First-principles data

chd adsorbed on Ru(0001) precovered with 1.9 C6H6 per nm², 1.59 nm² cell, chd: 1,3-cyclohexadiene | r2SCAN+rVV10//rev-vdW-DF2 (remark: the same calculation in rev-vdW-DF2 missed its lab check on clean surfaces) | adsorption energy E_ads (negative = bound): -2.04 eV
the bcc W(110) / 4 atomic planes of bcc Ta(110) / bcc W(110) junction, listed from the bottom up, strained by up to 2.7%, close-packed rows parallel | r2SCAN meta-GGA (remark: an idealized interface) | interlayer distance between the lower W and Ta: 2.28 angstrom | min. interfacial d(W-Ta) (bottom W to Ta layer): 2.79 angstrom
a-InGaZnO4 (cooling rate 3 K/ps), O atom (bonded to 1 In, 1 Ga and 1 Zn at 1.86 to 2.10 Å), defect-free, melt-quenched sample 5 | r2SCAN with semicore states (remark: such values missed their lab check; a learned potential made the glass) | ¹⁷O NMR quadrupolar coupling parameter C_Q: 2.77 MHz
CO2 on clean Si(100)-p(2×2) with buckled dimers, coverage 0.85 × 10¹⁴ cm⁻², molecular state | rev-vdW-DF2//r2SCAN+rVV10 (remark: the same calculation in r2SCAN+rVV10 missed its lab check) | adsorption energy (negative if bound): -1.03 eV
a-SiO2 with an OH site density of 4.1 sites/nm², reaction O-H* + HfCp2Cl2 → O-Hf(C5H5)2Cl* + HCl (HfCp2Cl2 = dichlorobis(cyclopentadienyl)hafnium), at a gas pressure of 10 Pa, in a 1.45 nm² simulation cell | transition-state theory on HSE06-D3(BJ)//r2SCAN+rVV10 (remark: r2SCAN+rVV10 missed its lab check on sticking probabilities; a lower path may exist; one patch of a glass that a learned potential made; the slab has a lower form) | log10 of the reverse rate constant in s⁻¹ at 250 °C: 10.7 | base-10 logarithm of the reactive sticking coefficient, 250 °C: -2.8
clean Mo(110), C atom (in C4H10AlO; bonded to 3 H and Al) of reacted AlMe2(OiPr) (split into C4H10AlO (on Mo) and CH3 (on Mo)), θ = 0.89 nm⁻² | r2SCAN ΔSCF on r2SCAN+rVV10 geometries (remark: its lab check passed, but had no case like this; other products may be lower; the hole is probably overscreened in this small cell; a charge-transfer final state, so the main line may lie higher) | E_B(C 1s) (E_F = 0, calibrated to one experimental line): 283.76 eV
monoclinic hafnium dioxide, (V_O–V_O) defect complex, charge -1, spin 1/2, on the O site with 4 Hf at a mean 2.20 Å and the O site with 4 Hf at a mean 2.20 Å, about Ci symmetry, nucleus: Hf with 5 O at 2.05 to 2.25 Å, with the most spin, mean of 2 alike | HSE06 hybrid DFT (remark: hardly checked against measurements for such a metal; the orbital term is left out, and may be large; the isotropic part lacks core polarization) | hafnium-177 hyperfine interaction tensor eigenvalue closest to zero: 1.02 MHz | intermediate-magnitude principal value of the ¹⁷⁷Hf hyperfine tensor: 16.9 MHz | largest-magnitude principal value of the ¹⁷⁷Hf hyperfine tensor: 23.9 MHz
Cu (copper) in Fm-3m, cleavage along a (111) plane doped with Re at Cu sites, Γ_Re = 4.52 nm⁻² (1 per 4 primitive 2D cells), cell charge q = 0, cleaved between atomic planes spaced by 2.06 Å | r2SCAN meta-GGA | rigid separation energy in the large-separation limit: 3.437 J m⁻²